- reaction Al(CH3CH(CH2)CH3)2(iPr-amd)* → Al(CH3CH(CH2)CH3)2* + iPr-amd* on Al-terminated Ni2Al3(10-11), iPr-amd: N,N'-diisopropylacetamidinate: optB88-vdW//rev-vdW-DF2 (remark: this method puts whole depositions too far uphill) reaction energy for separately adsorbed reactants and products -0.60 eV
- Al(C2H5)2F(a) → Al(C2H5)F(a) + C2H5(a), RuAl(110), Al/Ru termination: r2SCAN+rVV10//rev-vdW-DF2 (remark: this method puts whole depositions too far uphill; the slab's lower magnetic state isn't used) reaction energy for separately adsorbed reactants and products -0.49 eV
- C–H bond cleavage in EtCpH* to give (EtCp)* and H* over Ir(100), EtCpH: 1-ethylcyclopentadiene: rev-vdW-DF2 (remark: not checked against measurements) reaction energy for separately adsorbed reactants and products -0.72 eV
- adsorbed AlH3Cl → adsorbed AlH3 + adsorbed Cl on η2-CuAl(001) with Al/Cu termination, lattice axes labelled so that b < c < a: RPBE//rev-vdW-DF2 (remark: this method puts whole depositions too far uphill) reaction energy for separately adsorbed reactants and products 0.20 eV
- surface reaction RhCl(CO)2* + Si* ⟶ Rh(CO)2* + SiCl* on the Rh(100) slab: rev-vdW-DF2 (remark: this method puts whole depositions too far uphill) reaction energy for separately adsorbed reactants and products -0.25 eV
- AlH3F* + ZrF3* → ZrHF3* + AlH2F* on the Al-terminated (110) surface of D0₂₃ ZrAl3: r2SCAN+rVV10//rev-vdW-DF2 (remark: this method puts whole depositions too far uphill) reaction energy for separately adsorbed reactants and products -0.89 eV